| crystal | symmetry | case | functional | remark | result |
|---|---|---|---|---|---|
| nickel monoaluminide | Pm-3m | substitutional potassium on the nickel site (K_Ni) | RPBE on r2SCAN geometries | not checked against measurements; may not be converged with the cell's size | solution energy of K relative to bulk K and bulk Ni 6.69 eV |
| substitutional F at the O site in a-InGaZnO with In:Ga:Zn = 2:3:1 | - | mean over 5 sites with 1 In + 1 Ga around the defect's anion | HSE06 hybrid DFT | a learned potential made the glass; not checked against measurements; a lower hop is often missed; one hop doesn't show how mobile it is | minimum single-hop activation energy for F migration, q = +1 1.86 eV |
| Ga2O3 in the amorphous state | - | O atom (neighbours Ga at 1.83 Å (which has 4 O), Ga at 1.87 Å (4 O), Ga at 1.91 Å (5 O); 3.2 Å from the defect) at an O vacancy (charge +2; the missing O was bonded to 3 Ga; nearest metals Ga at 1.8 Å, Ga at 2.1 Å, Ga at 2.4 Å, Ga at 2.8 Å and Ga at 3.3 Å) | LAK ΔSCF on r2SCAN geometries | not checked against measurements; a learned potential made the glass; the structure isn't a minimum in HSE06; includes a lasting rearrangement of the glass; without the cell's charged background, about 0.2 eV higher per unit of positive charge | oxygen 1s core-level binding energy minus its mean value in the film without defects 0.64 eV |
| reaction Ru(EtCp)(dmpd)* → Ru(dmpd)* + (EtCp)* on Ru(10-15) precovered with 5.9 NH per nm² | - | 1.69 nm² cell, dmpd: 2,4-dimethylpentadienyl | r2SCAN+rVV10//rev-vdW-DF2 | the same calculation in rev-vdW-DF2 missed its lab check on clean surfaces' barriers; the barrier may be far too high, as the path may not begin at the reactant's lowest pose; the saddle has no imaginary mode on a rigid slab; the layer rearranges into a higher form than its reference, and a lower one may exist; the search may have missed a lower arrangement of the layer; the clean surface's value is doubtful; it binds differently on the clean surface | change in apparent activation energy relative to the clean surface, both measured from the gas phase 2.69 eV |
| ZnInGaO4 | R3m | Mn on Ga's site, ordered model, neutral, 4 unpaired electrons, 1e20 defects/cm³ | PBEsol (partly with r2SCAN force constants) + T-matrix and Boltzmann transport | the same calculation in r2SCAN missed its lab check; leaves out scattering by the defect's spin or reorientation; the real, disordered material conducts heat much less well | average phonon-defect scattering rate at 0.5 THz due to the mass difference only 0.00029 ns⁻¹; average phonon-defect scattering rate at 1 THz due to the mass difference only 0.0046 ns⁻¹; average phonon-defect scattering rate at 1.5 THz due to the mass difference only 0.026 ns⁻¹; average phonon-defect scattering rate at 2 THz due to the mass difference only 0.066 ns⁻¹; average phonon-defect scattering rate at 3 THz due to the mass difference only 0.16 ns⁻¹; average phonon-defect scattering rate at 4 THz due to the mass difference only 0.95 ns⁻¹ |
| Si-O bond of Si(OH)2-O in the Si(OH)2O(SiH2O)4 ring broken by aqueous H3PO4, as a cluster model of SiO2 | - | 3 additional explicit H₂O, etchant at 1 mol L⁻¹, associative reaction path | r2SCAN-D4/SMD//B3LYP-D4 | this method missed its lab check | ΔG for forming the first intermediate, an adduct, from the separate reactants at 25 °C 37.2 kJ mol⁻¹ |
| reaction Co(tmeda)Cl2* → Co(CH3N(CH2)CH2CH2N(CH3)CH3)Cl2* + H* on Co/Si-terminated CoSi(100) precovered with 10.2 H per nm² | - | 1.56 nm² cell, tmeda: tetramethylethylenediamine | r2SCAN+rVV10//rev-vdW-DF2 | the same calculation in rev-vdW-DF2 missed its lab check on clean surfaces' barriers; the slab's lower magnetic state isn't used | energy barrier for the surface reaction from the adsorbed initial state 1.79 eV; saddle-point energy with respect to the gaseous reactant 0.99 eV |
| tantalum phosphide | I41md | freestanding NW (wire axis ∥ [100], D = 2.05 nm), 70 atoms per unit cell, composition Ta35P35 | RPBE on rescaled r2SCAN geometries | partly reconstructed from the ideal cut | DOS at E_F 0.455 states/(eV atom) |
| the reaction SiHCl3* → SiCl3* + H* on Si-terminated CoSi2(111) precovered with 4.0 (Cp) per nm² | - | 1.49 nm² cell | harmonic transition-state theory on RPBE//rev-vdW-DF2 | the layer has a lower arrangement that the search missed; the barrier may be too low, as DFT didn't follow the whole path; may be too fast, as any rise to the separated fragments isn't counted | decadic logarithm of the reactive sticking coefficient at 300 °C in the absence of blocking by the layer -23.9 |
| tungsten diselenide | - | primary knock-on tungsten atom, 2H, struck atom bonded to 6 Se, 150-atom supercell, T = 0 K, r2SCAN+rVV10 lattice, kick direction near 3° off [10-10], 65° from pointing at a bonded neighbour, straight-line path 1.5 Å from the W atom 2.9 Å in front, one run after a 29.7 eV kick | RPBE on r2SCAN geometries | not checked against measurements | excess potential energy ΔE_pot over the pristine lattice at the trajectory's highest-energy snapshot 24.22 eV |
| F⁻-assisted reaction Si(OSiH3)2F-OSiH3 + H2O (aq, Si-O cleavage, SiO2 cluster model) | - | 3 additional explicit H₂O, etchant at 1 mol L⁻¹, associative reaction path | ωB97M-V/SMD//B3LYP-D4 | this method missed its lab check | free energy of adduct intermediate IM3 with respect to the isolated reactants at 25 °C 51.9 kJ mol⁻¹ |
| reaction RhCl(CO)2* → Rh(CO)2* + Cl* on Si-terminated MnP-type RhSi(011) (axes b < a < c) precovered with 3.8 N(CH3)2 per nm² | - | 1.58 nm² surface supercell | rev-vdW-DF2 | the saddle has no imaginary mode on a rigid slab | transition-state Rh–Cl bond length for the bond being broken 2.81 Å; net Bader charge of the adsorbate at the transition state -1.13 e; zero-point energy correction to the forward activation energy -0.01 eV |
| *CH3CH2I → *CH2CH2I + *H on PF3*-precovered Mo(110), 3.6 PF3* nm⁻² | - | 1.12 nm² surface supercell | harmonic transition-state theory on r2SCAN+rVV10//rev-vdW-DF2 | the same calculation in rev-vdW-DF2 missed its lab check on clean surfaces' barriers; any barrier to entering the layer is left out; the saddle is mainly another motion than the bond's breaking; further bonds break past the saddle | decadic logarithm of the reactive sticking coefficient at 300 °C in the absence of blocking by the layer 0.0 |
| 4H-SiC | P63mc | interstitial N next to interstitial N, in its lowest form at each charge | HSE06 hybrid DFT | not checked against measurements | lowest principal elastic dipole moment at charge -2 and E_F = E_v (positive sign: defect expands the lattice) 16.5 eV; elastic dipole tensor, middle principal component, q = -2, E_F at VBM, positive if the defect expands the lattice 19.8 eV; maximum principal elastic dipole, charge -2, E_F − E_VBM = 0 (positive for expansion) 46.0 eV |
| α-phase Al2O3(0001) surface after hydroxylation, with an areal density of bridging OH of 15.3 nm⁻² | - | reaction CoCp(CO)2 → Co(C5H5)(CO)* + CO (neutral ligand's displacement), surface cell area 1.37 nm² | RPBE//r2SCAN+rVV10 | not checked against measurements; a spin crossing wasn't calculated; a structure isn't fully relaxed; its electronic state is in doubt | activation energy from the adsorbed state 2.12 eV; apparent activation energy (TS relative to the separated reactants) 2.36 eV; reverse barrier from the adsorbed products 0.17 eV |
| amorphous GaZnO_x (Ga/Zn = 2/1) | - | O atom (bonded to 3 Ga; 3.35 Å from the defect) at an O vacancy holding one H (charge -1; as H on metal; the missing O was bonded to 2 Ga and 1 Zn; nearest metals Zn at 1.8 Å, Ga at 1.8 Å, Ga at 2.4 Å, Ga at 3.0 Å and Ga at 3.2 Å) | r2SCAN meta-GGA | such values missed their lab check; a learned potential made the glass; it may ionize in a larger cell; metals trap two of the electrons | NQCC C_Q for ¹⁷O 4.07 MHz; quadrupolar asymmetry parameter η_Q 0.19 |